DFT results

[r2SCAN] cubic CeO2, iron interstitial defect (Fe_i) (remark: a lower state may be missing): local moment on the Fe atom (charge +2, in its PAW sphere) = 3.53 μB, local moment on the Fe atom (charge +1, in its PAW sphere) = 3.10 μB